DFT results

Within LAK with a full core hole on r2SCAN geometries, an O atom (neighbours Ga at 1.86 Å (which has 4 O), Zn at 1.93 Å (4 O), In at 2.05 Å (5 O)) in amorphous InGaZnO4 of low density (5.53 g/cm³) (defect-free, quenched sample 3, 1 eV broadening, energy scale calibrated to ZnO's measured peak) (remark: such values missed their lab check; a learned potential made the glass) is found to have an E_onset (O K-edge, σ = 0.25 Mb) of 531.91 eV, a centroid energy of the O K-edge absorption spectrum between 528 and 548 eV of 538.60 eV, an energy position of peak 1 of 2 in the O K-edge X-ray absorption near-edge structure of 535.2 eV and an absorption peak position E_peak at the O K edge (peak 2 of 2) of 539.8 eV.